When the As(i) defect in antimonselite (antimony selenide) is calculated with r2SCAN+rVV10, the shortest As–Se bond length, q = +3 is 2.35 Å, the shortest As–Se bond length, q = +1 is 2.39 Å, the shortest As–Se bond length, q = -1 is 2.33 Å and the shortest As–Se bond length, q = -3 is 2.49 Å.